| Compound | Space group | Method | Remark | Formation energy [eV/atom] |
|---|---|---|---|---|
| cubic Al4 La1 O12 Y3 | Im-3m | DFT (PBEsol) | - | -3.33 |
| monoclinic Al5 Ga1 P4 Sb2 | Cm | r2SCAN meta-GGA | - | -0.47 |
| trigonal As1 Ga1 In1 N1 | P3m1 | DFT-LDA | - | 0.10 |
| monoclinic Al1 In1 N6 Sc2 Y2 | C2 | DFT (PBEsol) | - | -1.62 |
| monoclinic Hf1 S4 V1 | P2/m | r2SCAN+rVV10 | doubtful: it includes the strain energy of another functional's geometry | -1.43 |
| trigonal Lu1 Os8 Sc3 | P3m1 | r2SCAN meta-GGA | - | -0.44 |
| orthorhombic Hf1 Si8 Ta2 Ti4 V1 | Cmmm | PET-OMat-S (machine-learned potential) | - | -0.40 |
| orthorhombic Nb1 O10 Ta1 V2 | Amm2 | WC | - | -2.54 |